Calculated properties

r2SCAN+rVV10 on r2SCAN geometries predicts that brittle cleavage along a (111) sheet of S solutes occupying Si lattice sites in elemental silicon (Si) (space group Fd-3m, #227) (1.95 S atoms/nm² (1 per 4 primitive surface cells), charge-neutral supercell, cleaved between atomic layers 2.36 Å apart) (remark: not checked against measurements; may depend on the slab's thickness; less certain, as the guest may lift the face's reconstruction) has a relaxed ΔW_sep per S atom (bulk-to-surface E_seg, negative if embrittling) of -2.03 eV, a change in relaxed work of separation ΔW_sep/W_sep,0 relative to the pure crystal of -19.2 % and an ideal work of separation to form two relaxed surfaces of 2.67 J/m2.